Simulation summary

formula, symmetry, case, functional, remark, result
near-interface H interstitial in the o-HfO2(100)/a-SiO2 stack, -, "interface 2, 4.0 Å deep in orthorhombic HfO2, binds 1 O when in charge state +1 and 3 Hf when in charge state -2", HISS, one site in one model; the same calculation in HSE06 missed its lab check, thermodynamic transition level (+1/-1) with respect to the valence band maximum of orthorhombic HfO2 4.44 eV
the reaction SiH3Cl* → SiH3* + Cl* on Co/Si-terminated CoSi(100) precovered with 3.2 Me-amd per nm², -, "1.56 nm² cell, Me-amd: N,N'-dimethylacetamidinate", harmonic transition-state theory on optB88-vdW//rev-vdW-DF2, the same calculation in rev-vdW-DF2 missed its lab check on clean surfaces' barriers; the layer rearranges into a lower form than its reference; the layer has a lower arrangement that the search missed, "lg(k_rev/s⁻¹) at 300 °C, site-normalised, unit coverages 0.2"
α-Al2O3, R-3c, "Ga on Al's site next to interstitial H, net spin 1 μB at charge -2 and 0 μB at charge -3, in a metastable form at charge -2", HSE06, it has rearranged away from the named sites; the pair isn't bound at some charges; such energies were too low in their lab check, vertical photoionisation energy for electron release from charge state -3 2.73 eV; vertical emission energy for recombination of a valence band hole with the defect in charge state -3 5.38 eV
gaseous RuHCl4I, -, -, ωB97M-V//ωB97X-V, "spin-contaminated; a species has a lower, rearranged form", 2S + 1 of the lowest-energy spin state 3
reaction Ir(hfac)(CO)2(g) + CH3OH(g) + 7/2 O2(g) → Ir(s) + 3 CF2O(g) + 3 CO2(g) + 2 CO(g) + 3/2 H2(g) + H2O(g), -, hfac: hexafluoroacetylacetonate, ωB97M(2) with measured sublimation enthalpies, the same calculation in ωB97M-V missed its lab check, enthalpy of reaction at 298 K -13.41 eV
NH3* → NH2* + H* step on the (0001) facet of Ru precovered with 1.3 hfac per nm², -, "1.59 nm² cell, hfac: hexafluoroacetylacetonate", optB88-vdW//rev-vdW-DF2, not checked against measurements, "reaction energy E_rxn, non-interacting separate adsorbates 0.29 eV"
ZrSiO4, I41/amd, "F on O's site next to La on Zr's site, in its lowest form at each charge", DD-r²SCAN, not checked against measurements, "relaxation volume ΔV_rel of the 0 charge state 16.9 Å³; rate of change of formation energy with (001) in-plane biaxial tensile strain at charge 0 -309 meV/%; strain derivative of the defect formation energy for uniaxial stress along [100] (tensile strain positive), charge state 0, minimum over defect orientations -159 meV/%; highest slope of formation energy vs. tensile strain among defect orientations, uniaxial stress along [100], charge 0 -135 meV/%"
molybdenum, "Im-3m, no. 229", "ordered alloy with Au substituting for 1 of 16 Mo atoms, uncharged Mo15Au ordered cell, symmetry Pm-3m, pulled along [100] under uniaxial stress", r2SCAN, -, relative change in volume ΔV/V_0 under 12.5% tensile strain 3.8 %; relative change in volume ΔV/V_0 under 15% tensile strain 3.9 %